SiMe3Cl adsorbed on Si0.5Ge0.5(100), with OH on each dimer's Si and H on its Ge, on alternate sides of the row, coverage 0.82 per nm², intact by rev-vdW-DF2//r²SCAN+rVV10 (remark: not checked against measurements; one random arrangement of the alloy) => adsorption energy (negative if bound) -0.52 eV